DFT results

Calculations on a cobalt-on-nickel substitution neighboring a nickel vacancy in orthorhombic nickel monosilicide [Pnma] (most stable configuration on the diffusion path) with DFT (r2SCAN) (remark: a rival form or path lies close; not checked against measurements) yield a relaxation volume of -5.0 Å^3.
Calculations on a native oxygen interstitial in monoclinic gallium(III) oxide (minimum-energy configuration at every charge state) with DD-r²SCAN (remark: not checked against measurements) yield a relaxation volume for q = +1, EF at the VBM of 9.1 Å^3 and a V_rel (q = +1, EF = CBM) of 16.3 Å^3.
Calculations on a substitutional selenium impurity in silicon (Si) (minimum-energy configuration at every charge state) with hybrid DFT (HSE06) yield a relaxation volume for q = +1, EF at the VBM of 5.2 Å^3, a V_rel (q = +1, EF = CBM) of 2.3 Å^3, a biaxial strain coefficient of the formation energy ((001) plane, tensile strain positive) in charge state +1, Fermi energy at the valence-band maximum of -40 meV/% and a dE_f/dε (uniaxial stress ∥ [110], tensile ε > 0, q = +1, EF = E_VBM) of -19 meV/%.
With DFT (r2SCAN), we obtain for an arsenic-on-silicon substitution neighboring the fluorine interstitial in 4H-silicon carbide (minimum-energy configuration at every charge state) (remark: not checked against measurements) a relaxation volume in charge state 0 of 10.8 Å^3, a biaxial strain coefficient of the formation energy, (001) plane, tensile strain positive, charge state q = 0 of -267 meV/%, a rate of change of the formation energy with uniaxial-stress tensile strain along [100], q = 0, lowest value over orientations of -111 meV/% and a rate of change of the formation energy with uniaxial-stress tensile strain along [100], q = 0, highest value over orientations of -99 meV/%.
With DD-r²SCAN, we obtain for an oxygen-on-arsenic substitution neighboring a gallium vacancy in gallium(III) arsenide (GaAs) (minimum-energy configuration at every charge state) a relaxation volume for q = -1, EF at the VBM of -29.5 Å^3, a V_rel (q = -1, EF = CBM) of -47.7 Å^3, a minimum dE_f/dε over defect orientations for biaxial tensile strain in the (001) plane, q = -1, EF at the VBM of 129 meV/%, a maximum dE_f/dε over defect orientations for biaxial tensile strain in the (001) plane, q = -1, EF at the VBM of 173 meV/%, a strain derivative of the defect formation energy for uniaxial stress along [110] (tensile strain positive), charge state -1, EF at the VBM, minimum over defect orientations of 33 meV/% and a maximum strain derivative of the defect formation energy over orientations, uniaxial tension along [110], charge state -1, Fermi level at the VBM of 136 meV/%.
Calculations on a niobium-on-molybdenum substitution in tetragonal molybdenum disilicide (MoSi2) [I4/mmm] with DFT (r2SCAN) yield an Ω_rel (supercell size: 225 sites) of 3.5 Å^3, a d_min(defect–Si) of 2.62 Å and a net atomic charge of the Nb defect atom from Bader analysis of 0.75 e.
Calculations on Al on Ga's site next to interstitial H in wurtzite GaN [P63mc] (in its lowest form at each charge) with hybrid DFT (HSE06) (remark: not checked against measurements) yield a relaxation volume for q = +1, EF at the VBM of 5.0 Å^3, a V_rel (q = +1, EF = CBM) of 11.1 Å^3, a biaxial strain coefficient of the formation energy ((001) plane, tensile strain positive) in charge state +1, Fermi energy at the valence-band maximum of -78 meV/%, a strain derivative of the defect formation energy for uniaxial stress along [100] (tensile strain positive), charge state +1, EF at the VBM, minimum over defect orientations of -27 meV/% and a maximum strain derivative of the defect formation energy over orientations, uniaxial tension along [100], charge state +1, Fermi level at the VBM of -25 meV/%.
Calculations on a substitutional boron impurity in cubic tantalum metal (Ta) [Im-3m] with DFT (r2SCAN) yield an Ω_rel (supercell size: 216 sites) of -8.5 Å^3, a d_min(defect–Ta) of 2.51 Å, an off-center displacement of the B defect atom of 0.61 Å and a net atomic charge of the B defect atom from Bader analysis of -1.24 e.
Calculations on a lithium-on-hafnium substitution in monoclinic hafnia (minimum-energy configuration at every charge state) with DD-r²SCAN (remark: not checked against measurements) yield a relaxation volume for q = -1, EF at the VBM of 3.1 Å^3, a V_rel (q = -1, EF = CBM) of 1.8 Å^3, a biaxial strain coefficient of the formation energy ((001) plane, tensile strain positive) in charge state -1, Fermi energy at the valence-band maximum of -15 meV/% and a dE_f/dε (uniaxial stress ∥ [100], tensile ε > 0, q = -1, EF = E_VBM) of -102 meV/%.
Calculations on a bromine-on-oxygen substitution in bixbyite indium(III) oxide (minimum-energy configuration at every charge state) with DFT (r2SCAN) (remark: not checked against measurements) yield a relaxation volume for q = +1, EF at the VBM of 16.5 Å^3, a V_rel (q = +1, EF = CBM) of 21.9 Å^3, a minimum dE_f/dε over defect orientations for biaxial tensile strain in the (001) plane, q = +1, EF at the VBM of -205 meV/%, a maximum dE_f/dε over defect orientations for biaxial tensile strain in the (001) plane, q = +1, EF at the VBM of -129 meV/%, a strain derivative of the defect formation energy for uniaxial stress along [110] (tensile strain positive), charge state +1, EF at the VBM, minimum over defect orientations of -132 meV/% and a maximum strain derivative of the defect formation energy over orientations, uniaxial tension along [110], charge state +1, Fermi level at the VBM of 3 meV/%.
With DFT (r2SCAN), we obtain for one S atom captured by the Al monovacancy in cubic nickel monoaluminide (NiAl) [Pm-3m] (8 Ni and 6 Al around the sulfur atom) (remark: rough, from a coarse k-mesh) a relaxation volume of 1.0 Å^3.
With DFT (r2SCAN), we obtain for O on P's site next to a vacancy of Ga in zinc-blende GaP [F-43m] (in its lowest form at each charge) (remark: not checked against measurements) a relaxation volume in charge state 0 of -20.8 Å^3, a biaxial strain coefficient of the formation energy, (001) plane, tensile strain positive, charge state q = 0 of 131 meV/%, a rate of change of the formation energy with uniaxial-stress tensile strain along [110], q = 0, lowest value over orientations of 12 meV/% and a rate of change of the formation energy with uniaxial-stress tensile strain along [110], q = 0, highest value over orientations of 116 meV/%.
With DFT (r2SCAN), we obtain for a substitutional scandium impurity in molybdenum (Mo) (remark: the same calculation in PBEsol missed its lab check) a relaxation volume of 2.9 Å^3, a slope of the defect formation energy versus biaxial strain in the (110) plane (tensile positive) of -55 meV/% and a ∂E_form/∂ε for [100] uniaxial loading with free lateral relaxation, tensile strain positive of -25 meV/%.
Calculations on a native lanthanum interstitial in cubic Al2La [Fd-3m] (lowest-energy non-dumbbell interstitial found, in an open site) with DFT (r2SCAN) yield an Ω_rel (supercell size: 96 sites) of 52.6 Å^3 and a net atomic charge of interstitial La from Bader analysis of 0.00 e.
Calculations on rhodium replacing aluminum at the intrinsic stacking fault on the (111) plane in cubic aluminum (Al) [Fm-3m] with r²SCAN (VASP) yield a ΔV_rel at a site remote from the fault plane of -6.7 Å^3.
With DFT (r2SCAN), we obtain for Ru on C's site in C [Fd-3m] (in its lowest form at each charge) a relaxation volume in charge state 0 of 12.4 Å^3, a biaxial strain coefficient of the formation energy, (001) plane, tensile strain positive, charge state q = 0 of -623 meV/% and a strain derivative of the defect formation energy under uniaxial tension along [110], charge state 0 of -307 meV/%.